Simulation summary

Task: estimate the r2SCAN result for La12MgNi6 (Im-3, #204).
Answer: Drude plasma energy ħΩ_p 2.26 eV, √⟨v_F²⟩ 2.41 ×10⁵ m/s and product of resistivity and mean free path 24.7 ×10⁻¹⁶ Ω m²